DFT results

Compound  Space group  Method  Strongest infrared line [cm-1]  Strongest infrared line's intensity [km/mol]  Total infrared intensity [km/mol]  Highest polar longitudinal frequency [cm-1]
wolframite NiWO4  -  PBEsol+U  730  1376  6176  885
Ge(SO3)2  P2_1/c, No. 14  DFT-r2SCAN  832  1989  7009  1011
Ag2HgSiTe2Se2  C2, No. 5  r2SCAN+rVV10 and r2SCAN  355  386  1490  424
InTa7O19  P-6c2, No. 188  DFT-r2SCAN  118  5523  45395  996
CaGa2O4  P2_1/c, No. 14  DFT-r2SCAN  518  471  3973  786
Na2Cd(SO4)2·4H2O  P2_1/c, No. 14  DFT-r2SCAN  3463  2771  19096  3515
Hf7ZrO16  P-1, No. 2  DFT-r2SCAN  312  4532  25529  804
BaLaCuTe3  Pnma, No. 62  r2SCAN+rVV10 and r2SCAN  121  329  976  177
MgNiP2O7  C2, No. 5  PBEsol+U  1051  1906  8625  1203
C20H18F4N2NiO6  P-1, No. 2  r2SCAN+rVV10 and HSE06  3056  4310  13933  3237
tetragonal La2CoO4  I4/mmm  r2SCAN+U and HSE06  235  2035  5938  713
RbZn4P3  P4/mmm, No. 123  DFT-r2SCAN  146  1909  3234  317